[LAK on r²SCAN geometries] amorphous 1:3:6 indium-gallium-zinc oxide, H atom (neighbours Ga at 1.57 Å (which has 3 O), Zn at 1.75 Å (4 O); nearest O at 2.31 and 2.47 Å) at an O vacancy holding one H (charge -1; as H on metal; the missing O was bonded to 1 Ga and 3 Zn; nearest metals Zn at 1.4 Å, Zn at 1.4 Å, Zn at 1.6 Å, Zn at 3.4 Å and Zn at 3.4 Å) (remark: such values missed their lab check, which had only other elements; a learned potential made the glass; metals trap two of the electrons, and in HSE06 such forms are almost never as stable as charge +1): electric quadrupole coupling constant C_Q of the ²H nucleus = 0.099 MHz, asymmetry parameter η of the electric field gradient tensor = 0.15
[r²SCAN-D4/SMD//B3LYP-D4] the aqueous cleavage of the Ge-Ge bond of Ge(GeH3)(OH)2-GeH3 (a cluster model of germanium) by F⁻, 3 further explicit waters, etchant at 1 mol/L, direct path with no adduct (remark: this method missed its lab check; the change with temperature is unreliable; ωB97M-V's barriers for Ge and SiGe are far above those from measured etch rates): base-10 logarithm of the per-bond Eyring rate in s⁻¹ at 80 °C and an etchant concentration of 1 mol L⁻¹ = -3.8
[DFT (r2SCAN)] c-Si, pair made of a substitutional carbon impurity and a carbon interstitial defect, charge 0, D2d symmetry, local vibrational mode: the 3rd highest of 3 (remark: the ground state's spin is unsure): vibration angle from a ⟨100⟩ direction for one of the two defect C atoms = 1 deg
[ωB97M-V//ωB97X-D3(BJ)] the gas-phase dissociative ionization e⁻ + AlF(NH2)2 → Al(NH2)2⁺ + F + 2 e⁻ (remark: not checked against measurements): thermodynamic threshold energy at 0 K = 13.42 eV
[ωB97X-D3(BJ)] vapor-phase reaction of the trimethylenemethane complex Ru(TMM)(CO)2 with N2H4 yielding Ru(NH2)2(TMM)(CO)2, tmm: trimethylenemethane (remark: spin-contaminated): ΔS‡ (298 K, 1 bar, singlet path, vs. separated reactants) = -163.8 J/(mol K), ΔZPE‡ (singlet, relative to separated reactants) = -9.5 kJ mol⁻¹
[optB88-vdW//rev-vdW-DF2] AlHF2 on Al-terminated RuAl(100) (remark: the same calculation in rev-vdW-DF2 missed its lab check on binding energies): harmonic ΔG_ads at 200 °C, 10 Pa = -1.13 eV, harmonic ΔG_ads at 300 °C, 10 Pa = -0.86 eV, harmonic ΔG_ads at 400 °C, 10 Pa = -0.59 eV
[rev-vdW-DF2] elementary step AlH2Cl* + * → AlHCl* + H* on Al3Ti(110) with Al termination (remark: this method missed its lab check): intrinsic activation energy of the surface step, from the adsorbed reactant = 0.40 eV, transition-state energy relative to the gas-phase reactant = -1.49 eV
[RPBE//r²SCAN+rVV10] (110)-oriented IrO2 with a clean surface, etch step NF3(g) → F (on 1 Ir) + NF2 (on 1 Ir) (NF3 breaking its N-F bond), 1.20 nm² supercell (remark: not checked against measurements): E_ads before reaction (negative = bound) = -0.21 eV
[DD-PBE0 on HSE06 geometries] baddeleyite (ZrO2), carbon interstitial defect, charge +1, spin 1/2, about C1 symmetry, nucleus: Zr with 7 O at 2.08 to 2.24 Å and 1 C at 2.39 Å, 2.39 Å from the atom with the most spin (remark: this charge is never the stable one; the isotropic part lacks core polarization): ⁹¹Zr dipolar hyperfine term T (A∥ = a_iso + 2T) = -5.74 MHz
[r²SCAN with semicore states] amorphous ternary oxide containing indium and gallium in a mole ratio of 1 to 2, Ga atom (bonded to 4 O at 1.82 to 1.87 Å) (the lower in coupling of 2 such), melt-quench model no. 2, without defects (remark: such values missed their lab check; a learned potential made the glass; the sign means little, as η is near 1): ⁷¹Ga quadrupole coupling constant (C_Q) = -19.7 MHz
[RPBE//rev-vdW-DF2] BN on Si-terminated C54-TiSi2(111) (remark: the same calculation in rev-vdW-DF2 missed its lab check; the surface itself rearranges): formation energy E_f with respect to gaseous BH3, NH3 and H2 = -0.28 eV
[transition-state theory on rev-vdW-DF2//r²SCAN+rVV10] bare TiN(100), MoO2Cl2 adsorbed on a full inhibitor layer of benzenethiol (bound by PhSH → C6H5S* + ½ H2; 2.8 per nm²), 1.78 nm² cell, gas at 10 Pa (remark: not checked against measurements; with estimated vibrations): log₁₀ of the equilibrium fractional surface coverage of the undissociated molecule at 400 °C, reactions excluded = -7.4
[r²SCAN+rVV10] CH3-terminated amorphous SiO2 (4.1 Si-CH3 nm⁻²), O atom (in C2H4O; bonded to C, and to Si of the surface) of reacted MeCHO (turned into C3H7O (with CH3 from the slab, on Si)), coverage 0.69 × 10¹⁴ cm⁻² (remark: one small patch, and a learned potential made the glass; other products may be lower): O–C bond length = 1.45 Å, O–Si(surf) bond length = 1.62 Å, perpendicular height above the outermost heavy atom of the adsorbate-free substrate = -0.8 Å
[rev-vdW-DF2] bimolecular surface reaction of WCl5 and SiH3 adsorbates to WCl4 and SiH3Cl adsorbates on the (110) face of tungsten (remark: this method puts whole depositions too far uphill): reaction energy at infinite separation of the adsorbed species = -0.05 eV
[scalar-relativistic r²SCAN] an isolated pair of neutral Ru and Sb atoms, lowest electronic state found: ΔE from the lowest to the next-lowest electronic configuration found at R = 0.8 Å = 0.71 eV, ΔE from the lowest to the next-lowest electronic configuration found at R = 1.2 Å = 0.34 eV, ΔE from the lowest to the next-lowest electronic configuration found at R = 1.3 Å = 0.21 eV, ΔE from the lowest to the next-lowest electronic configuration found at R = 1.4 Å = 0.53 eV, ΔE from the lowest to the next-lowest electronic configuration found at R = 1.5 Å = 0.95 eV, ΔE from the lowest to the next-lowest electronic configuration found at R = 1.6 Å = 0.38 eV
[harmonic transition-state theory on optB88-vdW//rev-vdW-DF2] surface reaction TaCl5* + SiCl3* ⟶ TaCl4* + SiCl4* on the Si-terminated TaSi2(10-12) slab (remark: the same calculation in rev-vdW-DF2 missed its lab check on barriers; the surface itself rearranges; the barrier may be far too high, as the path may not begin at the reactant's lowest pose; further bonds break past the saddle): log₁₀(k1/s⁻¹), forward step, per site with θ = 1 for each adsorbed reactant, T = 200 °C = -3.8, log₁₀(k1/s⁻¹), forward step, per site with θ = 1 for each adsorbed reactant, T = 300 °C = -1.0, log₁₀(k1/s⁻¹), forward step, per site with θ = 1 for each adsorbed reactant, T = 400 °C = 1.0, 300 °C reverse rate constant per site at unit coverages, log10(k/s⁻¹) = 3.3
[ωB97M-V//ωB97X-D3(BJ)] gas-phase oxidative addition of Si2H6 to Ir(acac)(CO)2 to give Ir(SiH3)2(acac)(CO)2, acac: acetylacetonate (remark: this method missed its lab check on activation energies): enthalpy of the singlet transition state relative to the separated reactants at 298 K = 71.3 kJ mol⁻¹
[scalar-relativistic CCSD(T)] an isolated pair of neutral P and W atoms, lowest electronic state found, spin-unrestricted (remark: unlike r2SCAN's): net number of unpaired electrons at 1.2 Å = 3, net number of unpaired electrons at 1.3 Å = 3, net number of unpaired electrons at 1.6 Å = 1
[LAK on r²SCAN geometries] amorphous 4:2:3 indium-gallium-zinc oxide, nearest metal to an H on metal at an O vacancy holding one H (charge -1; with two electrons trapped on metals) (remark: such values missed their lab check, which had only other elements; a learned potential made the glass; most sites may ionize in a larger cell; some sites include a lasting rearrangement of the glass; most sites are probably less stable than at charge +1): ¹¹⁵In C_Q magnitude (mean of 5 In sites) = 208 MHz, lower end of the range of ¹¹⁵In C_Q magnitudes at 5 indium sites = 150 MHz, maximum magnitude of the ¹¹⁵In quadrupolar coupling constant C_Q over 5 In sites = 301 MHz, ¹¹⁵In NQCC (C_Q) magnitude scatter (1σ, N = 5 In sites) = 58 MHz
[HSE06-D3//r²SCAN+rVV10] atomic H adsorbed on 4H-SiC(0001), with one H on each top Si atom, coverage of 1.02 × 10¹⁴ cm⁻² (remark: not checked against measurements; at best metastable, as a reacted form is lower in r2SCAN+rVV10; a bond of the surface opens): adsorption energy E_ads (negative = exothermic) = 0.05 eV, E_ads (vs. ½ H2) = 2.31 eV
[CCSD(T)//ωB97X-D3(BJ)] the gas-phase dissociative ionization e⁻ + CrOBr3 → CrBr3 + O⁺ + 2 e⁻ (remark: not checked against measurements; some of this molecule's thresholds have a large triples correction): thermodynamic threshold energy at 0 K = 18.04 eV
[r²SCAN+rVV10] (In, W) co-doped anatase TiO2 (2 In_Ti + 1 W_Ti in 8 f.u.), stress-free P1 structure, lowest-energy arrangement identified (remark: not checked against measurements): In effective coordination number = 5.9, largest deviation of In from its ideal lattice site = 0.08 Å, mean W–X distance (X = bonded atom) = 1.901 Å, min. W bond length = 1.852 Å, W effective coordination number = 5.8, largest deviation of W from its ideal lattice site = 0.09 Å
[B2GP-PLYP-D3(BJ)//ωB97X-D3(BJ)] unimolecular decomposition of TeF5(g) to TeF4(g) and F(g) (remark: not checked against measurements): BDE at 0 K = 1.62 eV
[r²SCAN+rVV10] wurtzite-structure AlN containing 12.5 at.% boron and 12.5 at.% gadolinium relative to total cations, σ = 0, single SQS configuration, Al36B6Gd6N48 (remark: this method missed its lab check): electronic dielectric constant in the basal plane = 4.83, ε∞ parallel to c = 4.91